DFT results

Crystal	Space group	Case	Theory	Remark	Result	experiment
Fe$_{2}$Ni	I4/mmm	+0.8% biaxial strain in the (001) plane	DFT-PBE	-	lattice parameter a 2.509 angstrom; cell length c 11.01 angstrom; volumetric mass density 8.167 g/cc; mean nearest-neighbor separation 2.509 angstrom; distance from iron to the closest atom in its first coordination shell 2.509 angstrom; longest center-to-vertex distance in the Fe coordination polyhedron 2.616 angstrom	-
Cd2MgBr6	P-3m1	-	HSE06@PBE	-	calculated lowest direct band-gap energy E$_{dir}$ 3.153 eV	-
CaAl$_{2}$HfO$_{6}$	R32	-	SevenNet-l3i5 (machine-learned potential)	-	average volume per atom 10.0 A^3/atom	-
VZr$_{2}$N$_{3}$	I4/mmm	-	MACE-MPA-0 (machine-learned potential)	-	average volume per atom 11.4 A^3/atom	-
tetragonal cuprous sulfide	-	+0.5% uniaxial strain along [110]	r2SCAN+D3(BJ)-ATM	-	calculated bandgap 0.92 eV	unstrained Cu2S (P21/c): band gap 1.2 eV (indirect)
TaNbN$_{2}$	Pmm2	at 10 GPa	DFT-PBE	-	electronic density of states near the Fermi level (within about 0.2 eV) 0.067 states/eV per atom	-
Hg$_{3}$SSe$_{2}$	P-3m1	-	DFT-r2SCAN	-	average volume per atom 22.9 A^3/atom	-
W2Mo2Se3Te5	Pm	+0.75% biaxial strain in the (001) plane	r2SCAN+D3(BJ)	-	longest center-to-vertex distance in the Mo coordination polyhedron 2.880 angstrom; strain component in the direction normal to (001) -0.659 %	-
LuAlTiO$_{5}$	Amm2	at 6 GPa	DFT-r2SCAN	-	lattice parameter a 9.937 angstrom; b lattice parameter 3.770 angstrom; cell length c 10.06 angstrom; volumetric mass density 5.810 g/cc; mean nearest-neighbor separation 1.909 angstrom; mean Ti-site bond distance (CN = 6) 1.994 angstrom	-
Na$_{2}$AgBi$_{3}$S$_{6}$	C2/m	+1% biaxial strain in the (001) plane	DFT-PBE	-	calculated lowest direct band-gap energy E$_{dir}$ 1.430 eV	-
Zn$_{2}$SSe	F-43m	-	Stillinger-Weber (force field)	-	average volume per atom 21.4 A^3/atom	-
GdBi	Fm-3m	-	r2SCAN+D4	-	average volume per atom 32.2 A^3/atom	-
CdCo3O4	P3m1	-	PET-OMat-S (machine-learned potential)	not the ground state	elastic tensor component C$_{44}$ 20.51 GPa; ν$_{H}$ 0.403; longitudinal sound velocity v$_{l}$ (polycrystalline) 5.140 km s⁻¹; polycrystalline shear wave velocity 2.071 km s⁻¹; elastic Debye temperature θ$_{D}$ 293.9 K	-
TiNbCo$_{6}$	P4/mmm	-	PW91	doubtful: it includes the strain energy of another functional's geometry	E$_{f}$ -0.21 eV/atom	-
GaAlSb$_{2}$	P3m1	-1.5% biaxial strain in the (11-20) plane	DFT-PBE	-	average volume per atom 29.5 A^3/atom	-
HfZrNbN$_{3}$	I4mm	+2% biaxial strain in the (001) plane	DFT-PBEsol	-	strain component in the direction normal to (001) -0.697 %	-
NaLiClBr	R3m	at 1 GPa	HSE06@PBE	-	calculated lowest direct band-gap energy E$_{dir}$ 5.710 eV	-
ScNbCS	R3m	-2.4% uniaxial strain along [0001]	r2SCAN+rVV10	-	electronic density of states near the Fermi level (within about 0.2 eV) 0.272 states/eV per atom; average v$_{F}$ 3.498 10⁵ m/s	-
alpha-Zr	P63/mmc	-1% uniaxial strain along [11-20]	EAM (force field)	-	ΔE vs. the undeformed cell 0.666 meV per atom; longitudinal stress in uniaxial tension (+) or compression (−) -0.897 GPa	-
Hf$_{2}$Nb$_{2}$CN$_{3}$	Pm	-	DFT-r2SCAN	-	lattice parameter a 5.509 angstrom; b lattice parameter 3.168 angstrom; cell length c 5.555 angstrom; volumetric mass density 10.88 g/cc; mean nearest-neighbor separation 2.200 angstrom; β (conventional cell) 110.1 deg	-
Ta$_{3}$W$_{2}$C$_{5}$	R-3m	at 4 GPa	DFT-r2SCAN	-	ΔV/V -1.099 %	-
KLaSn$_{2}$O$_{6}$	P4/mmm	+0.5% biaxial strain in the (001) plane	DFT-PBE	-	average electron effective mass 0.19 m₀	-
Pt$_{8}$Ge$_{3}$Si$_{5}$	Pm	+2% uniaxial strain along [100]	DFT-r2SCAN	-	average volume per atom 15.7 A^3/atom	-
Ti$_{2}$SSe$_{2}$Te	P3m1	-	DFT (LDA)	-	electronic density of states near the Fermi level (within about 0.2 eV) 0.550 states/eV per atom	-